Formula	System	Theory	Remark	Result
an O vacancy with added NH near the interface of amorphous SiO2 on amorphous InGaZnO4 (model 2)	1.3 Å into the amorphous InGaZnO4 from interface 2	DFT-HSE06	one site in one model	total spin magnetization in charge state +1 1 μ_B; maximum Hirshfeld spin moment on a single atom (N), charge state +1 0.61 μ_B
near-interface Si dangling-bond defect (three O neighbors) in the polar-face SiO2/4H-SiC stack after substitution of As for the undercoordinated atom	4.6 Å into the amorphous SiO2 from interface 1, the Si face, (0001), of 4H-SiC against SiO2	DFT-HSE06	one site in one model	total spin magnetization in charge state -1 1 μ_B; shortest bond distance from the As atom, to a neighbouring O, charge state -1 1.768 Å; IAO charge on the arsenic atom (q = -1) 0.86 e; maximum Hirshfeld spin moment on a single atom (As), charge state -1 0.75 μ_B
oxygen substituting for selenium in a free-standing black-phosphorus-like puckered SnSe monolayer	-	DFT-HSE06	such sites, shapes and spins missed their lab check	M_tot (spin only, q = +2) 0.0 μ_B; d(O–Sn) to the nearest neighbour at q = +2 2.13 Å; Bader charge of the O atom in charge state +2 -1.33 e; M_tot (spin only, q = +1) 1 μ_B; d(O–Sn) to the nearest neighbour at q = +1 2.10 Å; Bader charge of the O atom in charge state +1 -1.33 e
O vacancy with added N near the amorphous HfO2/amorphous InGaZn4O7 interface	2.7 Å into the amorphous InGaZn4O7 from interface 1	DFT-HSE06	one site in one model	total spin magnetization in charge state -1 0.00 μ_B; shortest bond distance from the N atom, to a neighbouring Ga, charge state -1 1.832 Å; IAO charge on the nitrogen atom (q = -1) -1.53 e
threefold-coordinated Si atom (neighbors Ge, O and Si) with S added near the interface of HfO2/SiO2 on Si0.75Ge0.25(001) biaxially strained to match Si	0.6 Å into the Si0.75Ge0.25 from interface 1, the upper (001) face of Si0.75Ge0.25 against SiO2	DFT-HSE06	one site in one model	total spin magnetization in charge state 0 1 μ_B; shortest bond distance from the S atom, to a neighbouring Si, charge state 0 2.035 Å; IAO charge on the sulfur atom (q = 0) -0.40 e; maximum Hirshfeld spin moment on a single atom (S), charge state 0 0.41 μ_B
Ir on Pt's site beside a vacancy of Se in free-standing monolayer 1T-PtSe2	-	DFT-HSE06	may be a broken-symmetry spin state; such sites, shapes and spins missed their lab check	M_tot (spin only, q = -1) 0.0 μ_B
complex of a Ga vacancy and added H near the a-Al2O3/a-InGa3Zn2O8 heterointerface	2.2 Å into the amorphous InGa3Zn2O8 from interface 1	DFT-HSE06	one site in one model	total spin magnetization in charge state +1 1 μ_B; shortest bond distance from the H atom, to a neighbouring O, charge state +1 0.976 Å; IAO charge on the hydrogen atom (q = +1) 0.39 e; maximum Hirshfeld spin moment on a single atom (O), charge state +1 0.55 μ_B
interstitial-type H defect near the boundary of non-crystalline HfO2 on non-crystalline SiO2	2.3 Å into the amorphous SiO2 from interface 2, bonded to 1 O at charge +1, bonded to 1 Si at charge -1	DFT-HSE06	one site in one model; its depth differs with its charge	total spin magnetization in charge state +1 0.00 μ_B; shortest bond distance from the H atom, to a neighbouring O, charge state +1 0.983 Å; IAO charge on the hydrogen atom (q = +1) 0.40 e
Se substituting for W in an isolated 2H-WSe2 monolayer biaxially stretched by 4%	-	DFT-HSE06	such sites, shapes and spins missed their lab check	M_tot (spin only, q = +1) 1 μ_B; M_tot (spin only, q = 0) 0.0 μ_B; M_tot (spin only, q = -1) 1 μ_B
silicon vacancy near the interface between SiO2 and Si(001) in model 3	4.8 Å into the Si from interface 2, at a site bonded to 4 Si	DFT-HSE06	one site in one model	total spin magnetization in charge state 0 0.00 μ_B; nearest Si–Si spacing across the vacancy for q = 0 2.68 Å
O vacancy with added N near the amorphous Al2O3/amorphous InGaZnO4 interface	5.1 Å into the amorphous Al2O3 from interface 2	DFT-HSE06	one site in one model	total spin magnetization in charge state -1 0.00 μ_B; shortest bond distance from the N atom, to a neighbouring Al, charge state -1 1.795 Å; IAO charge on the nitrogen atom (q = -1) -1.15 e
S-site Ge in free-standing 1T-SnS2 single layer	-	DFT-HSE06	the same atoms are lower as another defect; such sites, shapes and spins missed their lab check	M_tot (spin only, q = +2) 0.0 μ_B; d(Ge–S) to the nearest neighbour at q = +2 2.31 Å; Bader charge of the Ge atom in charge state +2 0.60 e; M_tot (spin only, q = +1) 1 μ_B; d(Ge–S) to the nearest neighbour at q = +1 2.33 Å; Bader charge of the Ge atom in charge state +1 0.65 e
Si vacancy near the Si3N4/Si(001) interface	9.3 Å into the Si from interface 2, at a site bonded to 4 Si	DFT-HSE06	one site in one model; the defect moves or rebonds away from this site	total spin magnetization in charge state -1 1 μ_B; nearest Si–Si spacing across the vacancy for q = -1 2.42 Å; maximum Hirshfeld spin moment on a single atom (Si), charge state -1 0.45 μ_B
an N dangling bond (backed by two Si) near the interface of Si3N4 on the polar faces of GaN	3.4 Å into the amorphous Si3N4 from interface 2, the N face, (000-1), of GaN against Si3N4	DFT-HSE06	one site in one model	total spin magnetization in charge state -1 0.00 μ_B; shortest bond distance from the N atom, to a neighbouring Si, charge state -1 1.638 Å; IAO charge on the nitrogen atom (q = -1) -1.19 e
free-standing Janus MoSSe ML (2H) containing O at one S site	-	DFT-HSE06	such sites, shapes and spins missed their lab check	M_tot (spin only, q = +1) 1 μ_B; d(O–Mo) to the nearest neighbour at q = +1 2.03 Å; Bader charge of the O atom in charge state +1 -1.08 e; M_tot (spin only, q = 0) 0.0 μ_B; d(O–Mo) to the nearest neighbour at q = 0 2.05 Å; Bader charge of the O atom in charge state 0 -1.09 e
phosphorus substituting for sulfur in a free-standing black-phosphorus-like puckered GeS monolayer	-	DFT-HSE06	such sites, shapes and spins missed their lab check	M_tot (spin only, q = +1) 0.0 μ_B; d(P–S) to the nearest neighbour at q = +1 2.14 Å; Bader charge of the P atom in charge state +1 -0.27 e; M_tot (spin only, q = 0) 1 μ_B; d(P–Ge) to the nearest neighbour at q = 0 2.34 Å; Bader charge of the P atom in charge state 0 -0.70 e
Ir substituting for Mo in free-standing monolayer 2H-MoSe2	-	DFT-HSE06	such sites, shapes and spins missed their lab check	M_tot (spin only, q = 0) 1 μ_B; d(Ir–Se) to the nearest neighbour at q = 0 2.44 Å; Bader charge of the Ir atom in charge state 0 0.02 e; d(Ir–Se) to the nearest neighbour at q = -1 2.46 Å; Bader charge of the Ir atom in charge state -1 0.04 e; d(Ir–Se) to the nearest neighbour at q = -2 2.42 Å
Ga vacancy near the interface of Al2O3 on GaN(0001)	6.1 Å into the GaN from interface 1, the Ga face, (0001), of GaN against Al2O3, at a site bonded to 4 N	DFT-HSE06	one site in one model	total spin magnetization in charge state -2 1 μ_B; nearest N–N spacing across the vacancy for q = -2 3.44 Å; maximum Hirshfeld spin moment on a single atom (N), charge state -2 0.75 μ_B
O vacancy with added S near the amorphous HfO2/amorphous InGaZnO4 interface	0.8 Å into the amorphous InGaZnO4 from interface 1	DFT-HSE06	one site in one model	total spin magnetization in charge state +3 1 μ_B; shortest bond distance from the S atom, to a neighbouring O, charge state +3 1.605 Å; IAO charge on the sulfur atom (q = +3) 0.39 e; maximum Hirshfeld spin moment on a single atom (S), charge state +3 0.52 μ_B
Si dangling bond (backed by three Si) near the interface of HfO2/SiO2 on Si(001) (model 2)	0.8 Å into the Si from interface 1, the upper (001) face of Si against SiO2	DFT-HSE06	one site in one model	total spin magnetization in charge state +1 0.00 μ_B; d(Si–Si), shortest bond of the Si atom, q = +1 2.271 Å; IAO charge on the silicon atom (q = +1) 0.25 e
O vacancy with added H near the amorphous Al2O3/amorphous SiO2 interface	0.6 Å into the amorphous Al2O3 from interface 1	DFT-HSE06	one site in one model	total spin magnetization in charge state 0 1 μ_B; shortest bond distance from the H atom, to a neighbouring Si, charge state 0 1.505 Å; IAO charge on the hydrogen atom (q = 0) -0.17 e; maximum Hirshfeld spin moment on a single atom (Al), charge state 0 0.34 μ_B
interstitial H near the interface of amorphous HfO2 on monolayer MoS2	0.2 Å into the amorphous HfO2 from interface 1, bonded to 1 O at charge +1, bonded to 1 Hf at charge -1	HSE06+D3(BJ)	one site in one model	total spin magnetization in charge state +1 0.00 μ_B; shortest bond distance from the H atom, to a neighbouring O, charge state +1 0.967 Å; IAO charge on the hydrogen atom (q = +1) 0.34 e
2H-MoS2 (monolayer, free-standing), defect: O2_S	-	DFT-HSE06	such sites, shapes and spins missed their lab check	M_tot (spin only, q = 0) 0.0 μ_B
In vacancy with 3 added H atoms near the amorphous Al2O3/bixbyite In2O3(001) interface	3.7 Å into the bixbyite In2O3 from interface 1	DFT-HSE06	one site in one model	total spin magnetization in charge state 0 0.00 μ_B
a Ga dangling bond (backed by three As) with added H near the interface of HfO2 on GaAs(110)	0.9 Å into the GaAs from interface 2, the lower (110) face of GaAs against HfO2	DFT-HSE06	one site in one model	total spin magnetization in charge state 0 0.00 μ_B
interstitial Ru atom in Si-rich hydrogenated amorphous silicon nitride (a-SiN:H) containing 13 at.% H	charge 0, mean over cells' lowest sites	DFT-r2SCAN	the glass is a bond-switching model	total spin magnetic moment 0 μ_B
Y on S's site in free-standing monolayer 2H-WS2	-	DFT-HSE06	the spin is unsure; such sites, shapes and spins missed their lab check	M_tot (spin only, q = +1) 2 μ_B
free-standing monolayer phosphorene with an P adatom	-	DFT-HSE06	such sites, shapes and spins missed their lab check	M_tot (spin only, q = +1) 0.0 μ_B; M_tot (spin only, q = 0) 1 μ_B; M_tot (spin only, q = -1) 0.0 μ_B
Si vacancy near the pseudomorphic Si0.75Ge0.25/Si(001) interface	4.8 Å into the Si0.75Ge0.25 from interface 1, at a site bonded to 4 Si	DFT-HSE06	one site in one model	total spin magnetization in charge state 0 0.00 μ_B; nearest Si–Si spacing across the vacancy for q = 0 2.85 Å
isolated Sb adatom on free-standing single-layer antimonene (β phase)	-	DFT-HSE06	such sites, shapes and spins missed their lab check	M_tot (spin only, q = +1) 0.0 μ_B; M_tot (spin only, q = 0) 1 μ_B; M_tot (spin only, q = -1) 0.0 μ_B
interstitial Mg atom in Si-rich hydrogenated amorphous silicon nitride (a-SiN:H) containing 13 at.% H	charge 0, mean over cells	DFT-r2SCAN	the glass is a bond-switching model	total spin moment at the initial state (IS) of the hop 0 μ_B; first-neighbor distance of Mg at the starting point of the migration path 1.90 Å; E_strain of the glass (initial state of migration) 3.89 eV
an N vacancy near the interface of SiO2 on Si3N4	6.2 Å into the amorphous Si3N4 from interface 2, at a site bonded to 3 Si	DFT-HSE06	one site in one model	total spin magnetization in charge state +1 0.00 μ_B; nearest Si–Si spacing across the vacancy for q = +1 2.82 Å